Simulation summary

## wet-etch step in which aqueous HF<sub>2</sub>⁻ and NH<sub>4</sub>⁺ together break the Si-O bond of the SiO<sub>2</sub> model Si(OSiH<sub>3</sub>)<sub>2</sub>(OH)-OH, 3 extra explicit H2O, [preassociated etchant] = 1 M, associative alternative to the lowest-energy path found
r²SCAN-D4/SMD//B3LYP-D4 results
remark: this method missed its lab check
effective activation Gibbs energy at 25 °C (maximum rise above the lowest preceding minimum, reactants included): 60.3 kJ/mol

## breaking of the Y-O bond in a cluster model of Y<sub>2</sub>O<sub>3</sub>, Y(OH)F(H<sub>2</sub>O)-OY(OH)<sub>2</sub>(H<sub>2</sub>O), by HF with H<sub>3</sub>O⁺ participation in the aqueous phase, +3 explicit H2O, 1 M etchant in already associated form, alternative to the lowest route found, entering ligand binds the metal first
LC-ωPBE-D3(BJ)/SMD//B3LYP-D4 results
remark: this method missed its lab check; the metal has fewer neighbors than in many solids, so may react far more easily than its film; the metal may hold too few waters; ωB97M-V's barriers on metals are below measured ones; forms with a further bridge, which can be much lower, were left out
effective activation Gibbs energy at 25 °C (maximum rise above the lowest preceding minimum, reactants included): 53.7 kJ/mol

## Si–O bond cleavage in the low-k organosilicate cluster model Si(CH<sub>3</sub>)<sub>2</sub>(OH)–OSi(OH)<sub>3</sub> by HF<sub>2</sub>⁻ with NH<sub>4</sub>⁺ in aqueous solution, 3 additional explicit water molecules, 1 M preassociated etchant, associative pathway
ωB97M-V/SMD//B3LYP-D4 results
remark: this method missed its lab check
effective activation Gibbs energy at 25 °C (maximum rise above the lowest preceding minimum, reactants included): 68.5 kJ/mol
base-10 logarithm of the per-bond Eyring rate in s⁻¹ at 25 °C and a pre-associated etchant concentration of 1 mol L⁻¹: 0.8

## aqueous Si(GeH<sub>3</sub>)(OH)<sub>2</sub>-GeH<sub>3</sub> + F⁻ reaction (Si–Ge cleavage, SiGe cluster model), plus 4 explicit H2O, etchant conc. 1 M, proceeding associatively
r²SCAN-D4/SMD//B3LYP-D4 results
remark: this method missed its lab check; ωB97M-V's barriers for Ge and SiGe are far above those from measured etch rates
effective activation Gibbs energy at 25 °C (maximum rise above the lowest preceding minimum, reactants included): 26.4 kJ/mol
log10 of the reaction rate per bond in 1/s from the Eyring equation at 25 °C with 1 M etchant: 8.2

## the aqueous cleavage of the Si-N bond of Si(NHSiH3)2(NH2)-NH2 (a cluster model of silicon nitride) by H3PO4, 3 further explicit waters, etchant at 1 mol/L, an alternative to the lowest path found, associative path
ωB97M-V/C-PCM//B3LYP-D4 results
remark: this method missed its lab check; ωB97M-V's Si-N barriers are far below those from measured etch rates
effective activation Gibbs energy at 25 °C (maximum rise above the lowest preceding minimum, reactants included): 25.4 kJ/mol

## wet-etch step in which aqueous HF<sub>2</sub>⁻ and NH<sub>4</sub>⁺ together break the Si-N bond of the SiCN model Si(CH<sub>3</sub>)<sub>3</sub>-NHSiH<sub>3</sub>, 3 more waters included explicitly, 1 mol dm⁻³ etchant with its components already associated, proceeds directly with no adduct
ωB97M-V/SMD//B3LYP-D4 results
remark: this method missed its lab check; ωB97M-V's Si-N barriers are far below those from measured etch rates
effective activation Gibbs energy at 25 °C (maximum rise above the lowest preceding minimum, reactants included): 62.3 kJ/mol
base-10 logarithm of the per-bond Eyring rate in s⁻¹ at 25 °C and a pre-associated etchant concentration of 1 mol L⁻¹: 1.9

## the aqueous cleavage of the Si-O bond of Si(CH=CH2)(CH3)2-OSiH3 (a cluster model of a silylated oxide or low-k film) by HF, 3 further explicit waters, etchant at 1 mol/L, associative path
PBE0-D3(BJ)/SMD//B3LYP-D4 results
remark: this method missed its lab check
effective activation Gibbs energy at 25 °C (maximum rise above the lowest preceding minimum, reactants included): 103.8 kJ/mol
log10 of the reaction rate per bond in 1/s from the Eyring equation at 25 °C with 1 M etchant: -5.4

## aqueous cleavage of the Zn-O bond of Zn(OH)(H2O)2-OZn(OH)(H2O)2 (a cluster model of an oxide of In, Ga, Zn or Sn, such as IGZO or ITO) by HF with H3O⁺, route starting with metal binding of the new group, in 1 M pre-associated etchant with 3 extra explicit solvent waters
PBE0-D3(BJ)/SMD//B3LYP-D4 results
remark: this method missed its lab check; the metal has fewer neighbors than in many solids, so may react far more easily than its film; the metal may hold too few waters; ωB97M-V's barriers on metals are below measured ones; forms with a further bridge, which can be much lower, were left out
effective activation Gibbs energy at 25 °C (maximum rise above the lowest preceding minimum, reactants included): 37.4 kJ/mol
base-10 logarithm of the per-bond Eyring rate in s⁻¹ at 25 °C and a pre-associated etchant concentration of 1 mol L⁻¹: 6.2